First-principles data

Formula, Space group, System, Functional, Result
2H-WSe2, P63/mmc, -0.75% biaxial strain in the (0001) plane, PBE+D3(BJ), relative change in the (0001) interplanar spacing 0.302 %
TaNb₅N₆, "R32, no. 155", at 3 GPa, DFT (PBE), calculated Eg 0.00 eV